Computed values

compound	space group	system	method	remark	result
B₂Ti₂W	-	slab cut parallel to the (100) plane, thickness t ≈ 9 Å (ordered-cell indices), Zr substitution at the outermost Ti sites	HSE06	-	density of states N(E) averaged over approximately EF ± 0.2 eV 0.426 states/eV per atom
HfB12	Fm-3m	(001) surface, 11.0 Å film	r²SCAN	-	density of states N(E) averaged over approximately EF ± 0.2 eV 0.145 states/eV per atom
(010) S₄VZr surface	Pc	18.1 Å thick film	PBEsol	-	density of states N(E) averaged over approximately EF ± 0.2 eV 0.326 states/eV per atom; near-EF spin polarization 96.27 %; maximum local spin moment 1.202 μB
(101̄0) NiPd₂Sb₆ surface	P3̄1m	22.9 Å thick film	r²SCAN	-	density of states N(E) averaged over approximately EF ± 0.2 eV 0.471 states/eV per atom
Ag₂GeS₃	Imm2	-	BEEF-vdW	-	density of states N(E) averaged over approximately EF ± 0.2 eV 0.040 states/eV per atom
TaNiGa	-	(110) film, about 12 Å thick, with Sn for the outermost Ga	HISS+SOC	-	density of states N(E) averaged over approximately EF ± 0.2 eV 0.495 states/eV per atom
As₂BaCuMg	I4̄m2	-	mBEEF	-	density of states N(E) averaged over approximately EF ± 0.2 eV 0.495 states/eV per atom
In₅Ir₂	-	slab cut parallel to the (001) plane, approximately 11 Å thick, with Zn on the outermost In sites	HSE06	-	density of states N(E) averaged over approximately EF ± 0.2 eV 0.234 states/eV per atom
(0001) AgAu₂Zn₄ surface	R3̄m	13.8 Å thick film	r2SCAN+SOC	-	density of states N(E) averaged over approximately EF ± 0.2 eV 0.272 states/eV per atom
Zr2TaGe6	C222	(001) surface, 20.8 Å film	r2SCAN+rVV10	-	density of states N(E) averaged over approximately EF ± 0.2 eV 0.339 states/eV per atom
(112̄0) AlCo₃ surface	P6̄m2	7.7 Å thick film	PBEsol	-	density of states N(E) averaged over approximately EF ± 0.2 eV 0.975 states/eV per atom; near-EF spin polarization -57.75 %; maximum local spin moment 1.857 μB
(110) B₂Co₃Mn surface	Fmm2	3.6 Å thick film	r²SCAN	-	density of states N(E) averaged over approximately EF ± 0.2 eV 0.437 states/eV per atom; near-EF spin polarization -27.43 %; maximum local spin moment 3.691 μB
TiSi (titanium monosilicide)	Cmcm	-	vdW-DF2	-	density of states N(E) averaged over approximately EF ± 0.2 eV 0.439 states/eV per atom; mean magnitude of the group velocity on the Fermi surface 2.845 10⁵ m/s
Au₃In	-	slab cut parallel to the (001) plane, approximately 10 Å thick, with Sb on the outermost In sites	r²SCAN	doubtful	density of states N(E) averaged over approximately EF ± 0.2 eV 0.280 states/eV per atom
(100) NiPt₂W surface	I4/mmm	5.7 Å thick film	LDA	-	density of states N(E) averaged over approximately EF ± 0.2 eV 1.147 states/eV per atom
(100) CPZr₃ surface	Cmcm	3.4 Å thick film	r²SCAN	-	density of states N(E) averaged over approximately EF ± 0.2 eV 0.976 states/eV per atom
Nb2Co2In	P4/mbm	(101) surface, 8.4 Å film	MS-B86bl	-	density of states N(E) averaged over approximately EF ± 0.2 eV 0.817 states/eV per atom
TaNb2W2Si10	Fmmm	(010) surface, 8.0 Å film	vdW-DF2	-	density of states N(E) averaged over approximately EF ± 0.2 eV 0.524 states/eV per atom
CaGaInLa	F4̄3m	-	rVV10	-	density of states N(E) averaged over approximately EF ± 0.2 eV 0.771 states/eV per atom; mean magnitude of the group velocity on the Fermi surface 4.750 10⁵ m/s
Rh2Zn	I4/mmm	-	r²SCAN	-	density of states N(E) averaged over approximately EF ± 0.2 eV 1.186 states/eV per atom; mean magnitude of the group velocity on the Fermi surface 3.023 10⁵ m/s
(100) FeIr₂ surface	C2/m	4.7 Å thick film	HSE12s	not the ground state	density of states N(E) averaged over approximately EF ± 0.2 eV 0.532 states/eV per atom; near-EF spin polarization -1.88 %; maximum local spin moment 3.738 μB
Mn3Al2B2	Cmmm	(100) surface, 5.7 Å film	HSE06	-	density of states N(E) averaged over approximately EF ± 0.2 eV 0.278 states/eV per atom; near-EF spin polarization 1.62 %
(001) C₄OTi₅ surface	Immm	15.2 Å thick film	HSE06	-	density of states N(E) averaged over approximately EF ± 0.2 eV 0.200 states/eV per atom
VMo2	I4/mmm	(001) surface, 18.4 Å film	PBEsol	-	density of states N(E) averaged over approximately EF ± 0.2 eV 1.010 states/eV per atom
(001) Ni₄Ru surface	Immm	18.6 Å thick film	PBEsol	-	density of states N(E) averaged over approximately EF ± 0.2 eV 1.473 states/eV per atom
(101̄0) Al₃Ge₂NiY₃ surface	P6̄2m	17.9 Å thick film	HSE06	-	density of states N(E) averaged over approximately EF ± 0.2 eV 0.335 states/eV per atom
D024 TiPt3	P63/mmc	(0001) surface, 6.7 Å film	vdW-DF3-opt1	-	density of states N(E) averaged over approximately EF ± 0.2 eV 0.698 states/eV per atom
Cu₂HfSc₃	P4/mmm	-	r2SCAN+SOC	-	density of states N(E) averaged over approximately EF ± 0.2 eV 0.823 states/eV per atom
(001) AlTa₆W₅ surface	Immm	6.8 Å thick film	r2SCAN+rVV10	-	density of states N(E) averaged over approximately EF ± 0.2 eV 0.852 states/eV per atom
(100) Pd₆SnTe₂ surface	I4mm	8.0 Å thick film	HSE06	-	density of states N(E) averaged over approximately EF ± 0.2 eV 0.422 states/eV per atom
(100) BCuSc surface	Cmcm	3.4 Å thick film	HSE06	-	density of states N(E) averaged over approximately EF ± 0.2 eV 0.840 states/eV per atom
(112̄0) BaInPt₂ surface	P6₃/mmc	11.6 Å thick film	r²SCAN	doubtful	density of states N(E) averaged over approximately EF ± 0.2 eV 0.496 states/eV per atom